Computed values

crystal  theory  remark  neutral dopant formation energy in W-rich conditions with bcc Ta as the dopant reference [eV]  neutral dopant formation energy in Se-rich conditions with bcc Ta as the dopant reference [eV]
Ta-on-W substitutional defect in suspended monolayer 2H-WSe2 subjected to 4% equibiaxial tension  HSE  a lower bound, as the guest's own compounds aren't counted; not checked against measurements  -1.07  -2.87